DFT results

DFT (r2SCAN) gives LiNaCO<sub>3</sub> (C2/m) (remark: doubtful: the cell and its end members may not have kept one structure) an energy relative to the composition-weighted average of Na<sub>2</sub>CO<sub>3</sub> and Li<sub>2</sub>CO<sub>3</sub> in their C2/m forms of 56.58 meV/atom.